When the reaction S-S + CH3OH → S-OCH3 + H-S of one molecule with one S-S bond in a-GeS2 (at one 2.06 Å bond picked for a low transition state, with the attacked S bonded to 1 S and 1 Ge, and the leaving S to 1 S and 1 Ge at an angle of 100° to the bond, with the molecule beside it, before it reacts) is calculated with r²SCAN+rVV10 (remark: a learned potential made the glass), the Bader charge of the attacked S is -0.32 e, the Bader charge of the leaving S is -0.31 e, the Bader charge of the molecule's O is -1.16 e and the Bader charge of the transferred H is 0.61 e.